Compound & Case & Method & Remark & Core-level Si 2p binding-energy shift (relative to the same atom without the defect) [eV] \\
\hline
SiO2 on Si(001) (model 3) & Si atom (bonded to 2 O at 1.64 Å, 1 N at 1.68 Å and 1 Si at 2.29 Å; bonded to the added N; 0.6 Å into the Si from the interface) at a regular Si-Si bond with added NH (charge 0; 1.2 Å into the Si from the interface) in a stack & r²SCAN ΔSCF on HSE06 geometries & atoms' shifts narrowly missed their lab check; one small model of the interface; the frozen core made Si's shifts 12% too large in test molecules & 0.35 \\